First-principles data

(110) TaMoN surface (P4/nmm), 6.5 Å film by DFT-HSE06 → density of states within about 0.2 eV of the Fermi level 0.344 states/eV per atom
SrIrRh₂Ga₄ (R3̄m) by vdW-DF3-opt1 → density of states within about 0.2 eV of the Fermi level 0.405 states/eV per atom
(110) CaNiIn₄ surface (Cmcm), 12.7 Å film by DFT-r2SCAN → density of states within about 0.2 eV of the Fermi level 0.448 states/eV per atom
(001) MnSb₂ surface (Pa3̄), 6.5 Å film by DFT-HSE06 → density of states within about 0.2 eV of the Fermi level 0.335 states/eV per atom, spin polarisation near the Fermi level 10.87 %, largest spin moment on one atom 3.841 μB
(100) LaRh₂SbAs surface (P4/nmm), 4.4 Å film by DFT (LDA) → density of states within about 0.2 eV of the Fermi level 0.555 states/eV per atom
(112̄0) Ta₄ZnGaC₂ surface (P6̄m2), 6.2 Å film by DFT-PBEsol → density of states within about 0.2 eV of the Fermi level 0.602 states/eV per atom
(010) Sc₃In₂Se₆ surface (C2/m), 17.3 Å film by DFT-r2SCAN → density of states within about 0.2 eV of the Fermi level 0.291 states/eV per atom
(112̄0) Au₃Zn surface (P6̄m2), 8.7 Å film by DFT-PBEsol (remark: doubtful) → density of states within about 0.2 eV of the Fermi level 0.223 states/eV per atom
LaBi3, (100) film, about 9 Å thick ({110} on the underlying tetragonal axes) by DFT-r2SCAN → density of states within about 0.2 eV of the Fermi level 0.551 states/eV per atom
Pd8Au (I4/mmm), (100) surface, 16.5 Å film by SG4 → density of states within about 0.2 eV of the Fermi level 2.098 states/eV per atom
(100) Ti₂NbCN₂ surface (I4mm), 9.1 Å film by r2SCAN+D3(BJ)-ATM → density of states within about 0.2 eV of the Fermi level 0.402 states/eV per atom
(100) ordered Zr₀.₇₅Ti₀.₂₅N surface (I4/mmm), 9.0 Å film by DFT-HSE06 → density of states within about 0.2 eV of the Fermi level 0.338 states/eV per atom
Ca2CuGe2 (C2/m), (010) surface, 6.5 Å film by DFT-HSE06 → density of states within about 0.2 eV of the Fermi level 0.520 states/eV per atom
(010) Mg₂Pt₃Al surface (Cmmm), 18.5 Å film by v2-sregTM → density of states within about 0.2 eV of the Fermi level 0.324 states/eV per atom
CaY₂Zn₂, slab model of the (100) surface, about 12 Å thick (on the ordered crystal's own axes), with Sc for the outermost Y by DFT-PBEsol → density of states within about 0.2 eV of the Fermi level 1.144 states/eV per atom
Ti4CuZn (P4/mmm) by DFT-PBEsol → density of states within about 0.2 eV of the Fermi level 0.897 states/eV per atom, shear modulus (Hill average) 47.37 GPa, Young's modulus (Hill average) 126.6 GPa, elastic constant C11 193.7 GPa, elastic constant C12 65.66 GPa, elastic constant C13 123.7 GPa